{"compound": "Ni9La2Sr", "space_group": "R-3m", "system": "neutral Ni monovacancy (site 2 of 3), 36-atom cell, μ_i = μ_i(pure element)", "method": "BEEF-vdW", "remark": "doubtful: it includes the strain energy of another functional's geometry", "formation energy E_f [eV]": 0.4}
{"compound": "Al8Fe4Ca", "space_group": "I4/mmm", "system": "neutral Fe monovacancy, 26-atom cell, μ_i = μ_i(pure element)", "method": "r²SCAN", "formation energy E_f [eV]": 1.9}
{"compound": "K2As3", "space_group": "Fmmm", "system": "neutral K vacancy (10-fold site), 30-atom cell, K-rich", "method": "HSE", "remark": "doubtful: it includes the strain energy of another functional's geometry", "formation energy E_f [eV]": 2.1}
{"compound": "AgGaAl5", "space_group": "P4/mmm", "system": "neutral Ga vacancy, 28-atom cell, from the pure elements", "method": "HSE", "remark": "doubtful: it includes the strain energy of another functional's geometry", "formation energy E_f [eV]": 0.6}
{"compound": "VNb4N5", "space_group": "P-6m2", "system": "neutral vanadium monovacancy, 40-atom cell, μ_i = μ_i(pure element)", "method": "vdW-DF2", "remark": "doubtful: it includes the strain energy of another functional's geometry", "formation energy E_f [eV]": 3.0}
{"compound": "SnGe6STe6", "space_group": "Cm", "system": "neutral Te vacancy (site 5 of 6), 42-atom cell, from the pure elements", "method": "GGA-PBEsol", "formation energy E_f [eV]": 1.8}
{"compound": "Ba2S", "space_group": "P4/nmm", "system": "neutral Ba self-interstitial, 24-site supercell, μ_S at the S-rich limit", "method": "PET-OMat-S (machine-learned potential)", "formation energy E_f [eV]": 4.2}
{"compound": "HfTa2Cr8Al", "space_group": "P3m1", "system": "neutral Cr vacancy (site 1 of 4), 36-atom cell, from the pure elements", "method": "GGA-PBEsol", "formation energy E_f [eV]": 3.2}
{"compound": "MoNb2TaS8", "space_group": "Pmm2", "system": "neutral S monovacancy (site 1 of 4), 24-atom cell, μ_i = μ_i(pure element)", "method": "LDA", "remark": "doubtful: it includes the strain energy of another functional's geometry", "formation energy E_f [eV]": 3.7}
{"compound": "GeSe", "space_group": "Cm", "system": "neutral Cu interstitial, 30-atom cell, Ge-rich", "method": "WC", "remark": "doubtful: it includes the strain energy of another functional's geometry", "formation energy E_f [eV]": 1.1}
{"compound": "C (carbon)", "space_group": "Fd-3m", "system": "neutral C vacancy, 54-atom cell, μ_i = μ_i(pure element)", "expt.": "C (graphite, P63/mmc): vacancy formation energy 7 eV (for C)", "method": "r²SCAN", "formation energy E_f [eV]": 6.4}
{"compound": "Hf3Y5N8", "space_group": "R-3m", "system": "neutral N monovacancy (next to 3 Hf and 3 Y), 32-atom cell, μ_i = μ_i(pure element)", "method": "WC", "remark": "doubtful: it includes the strain energy of another functional's geometry", "formation energy E_f [eV]": 4.7}
{"compound": "VLi2F6", "space_group": "P42/mnm", "system": "neutral Li monovacancy, 36-atom cell, μ_i = μ_i(pure element)", "method": "HSE", "remark": "doubtful: it includes the strain energy of another functional's geometry", "formation energy E_f [eV]": 6.0}
{"compound": "Nb5SiAs2", "space_group": "C2/c", "system": "neutral As on the Si site, 32-atom cell, μ_i = μ_i(pure element)", "method": "PET-MAD-S 1.6 (machine-learned potential)", "formation energy E_f [eV]": 0.8}
{"compound": "Al2ScYN4", "space_group": "P2/m", "system": "neutral Al on the Y site, 32-atom cell, μ_i = μ_i(pure element)", "method": "PET-OMat-S (machine-learned potential)", "formation energy E_f [eV]": 0.8}
{"compound": "InGaS2", "space_group": "I4/mcm", "system": "neutral S vacancy, 32-atom cell, from the pure elements", "method": "r²SCAN", "formation energy E_f [eV]": 2.5}
{"compound": "Cu2RhMg", "space_group": "P4/mmm", "system": "neutral Cu on the Rh site, 32-atom cell, μ_i = μ_i(pure element)", "method": "PET-MAD-S 1.6 (machine-learned potential)", "formation energy E_f [eV]": 0.5}
{"compound": "Ca2Zn6Si3", "space_group": "P31m", "system": "neutral Zn vacancy (4-fold site), 33-atom cell, from the pure elements", "method": "HSE", "remark": "doubtful: it includes the strain energy of another functional's geometry", "formation energy E_f [eV]": 1.2}
{"compound": "SnIn4O8", "space_group": "C2/m", "system": "neutral In monovacancy (4-fold site), 26-atom cell, μ_i = μ_i(pure element)", "method": "r²SCAN", "formation energy E_f [eV]": 9.0}
{"compound": "Al7As6Sb", "space_group": "R3m", "system": "neutral H interstitial, 42-atom cell, from the pure elements", "method": "GGA-PBEsol", "formation energy E_f [eV]": 1.2}
{"compound": "V5Ta5Si6", "space_group": "Amm2", "system": "neutral Ta monovacancy (next to 5 Si, 6 Ta and 4 V), 32-atom cell, μ_i = μ_i(pure element)", "method": "optB88-vdW", "remark": "doubtful: it includes the strain energy of another functional's geometry", "formation energy E_f [eV]": 2.4}
{"compound": "La3HfSb5", "space_group": "P63/mcm", "system": "neutral Sb vacancy (7-fold site), 36-atom cell, from the pure elements", "method": "GGA-PBEsol", "formation energy E_f [eV]": 2.3}
{"compound": "Sn2PbCaO6", "space_group": "Amm2", "system": "neutral Pb on the Sn site, 30-atom cell, μ_i = μ_i(pure element)", "method": "mBEEF", "remark": "doubtful: it includes the strain energy of another functional's geometry", "formation energy E_f [eV]": 2.7}
{"compound": "BiCu7O12", "space_group": "Im-3", "system": "neutral Bi on the Cu site (6-fold site), 40-atom cell, μ_i = μ_i(pure element)", "method": "r²SCAN", "formation energy E_f [eV]": -0.7}
{"compound": "RhFe7", "space_group": "Im-3m", "system": "neutral Fe monovacancy (next to 8 Fe), 32-site supercell, μ_Rh at the Rh-rich limit", "method": "PET-OMat-S (machine-learned potential)", "formation energy E_f [eV]": 2.2}
{"compound": "Ca2RuIr3Si4", "space_group": "P-4m2", "system": "neutral Ru vacancy, 40-atom cell, from the pure elements", "method": "MACE-MPA-0 (machine-learned potential)", "formation energy E_f [eV]": 1.8}
{"compound": "ordered Cs0.5Rb0.5LaO2", "space_group": "P-6m2", "system": "neutral Cs monovacancy, 32-atom cell, μ_i = μ_i(pure element)", "method": "LDA", "remark": "doubtful: it includes the strain energy of another functional's geometry", "formation energy E_f [eV]": 3.0}
{"compound": "2H-SnS2", "space_group": "P-3m1", "system": "neutral H interstitial, 27-atom cell, S-rich", "method": "optB88-vdW", "remark": "doubtful: it includes the strain energy of another functional's geometry", "formation energy E_f [eV]": 0.8}
{"compound": "In3AgAu3Pd2", "space_group": "P-62m", "system": "neutral In on the Au site, 27-atom cell, μ_i = μ_i(pure element)", "method": "GAM", "remark": "doubtful: it includes the strain energy of another functional's geometry", "formation energy E_f [eV]": 0.1}
{"compound": "K2CuIrH6", "space_group": "P-3m1", "system": "neutral Ir vacancy, 60-atom cell, from the pure elements", "method": "MS-B86bl", "remark": "doubtful: it includes the strain energy of another functional's geometry", "formation energy E_f [eV]": 4.8}
{"compound": "Cs2Sb", "space_group": "Pnma", "system": "neutral Cs monovacancy (11-fold site), 48-site supercell, μ_Cs at the Cs-rich limit", "method": "GGA-PBEsol", "formation energy E_f [eV]": 1.0}
{"compound": "SnGaZn2Pd4", "space_group": "P4/mmm", "system": "neutral Sn on the Pd site, 32-atom cell, μ_i = μ_i(pure element)", "method": "OFR2", "remark": "doubtful: it includes the strain energy of another functional's geometry", "formation energy E_f [eV]": 2.1}